1. InGaAl3Sb5 [Imm2]: PBEsol volume 30 Å³/atom
2. Mg2CdZnTe4 [R3m, No. 160]: HSE06 volume 33 Å³/atom